First-principles data

Compound	Symmetry	Case	Functional	Result
Cu3Sn	Cmcm	-	G0W0@r²SCAN	electron λ_inel (5 eV, G₀W₀) 3.32 nm
MgO	F-43m	temperature: 300, mass of: O, mass: 1.0	Boltzmann equation in the hybrid HSE06, with O's mass set to 1	relative coherence contribution to the lattice thermal conductivity at 300 K (BTE, HSE06, mass of one element modified) 1.00 %; four-phonon scattering fraction for heat-carrying phonons at 300 K (BTE, HSE06, one element's mass changed) 1.0 %; MFP above which phonons carry half of the heat at 300 K (HSE06 Boltzmann transport, mass of one element altered) 96.1 nm; a-axis phonon thermal conductivity κ_ph at T = 300 K from HSE06 Boltzmann transport with one element's mass artificially changed 166.31 W/mK; lattice thermal conductivity along the b axis at 300 K from the Boltzmann transport equation in HSE06 with the atomic mass of one element changed 166.31 W/mK; lattice thermal conductivity along the c axis at 300 K (BTE, HSE06) with the atomic mass of one element altered 166.31 W/mK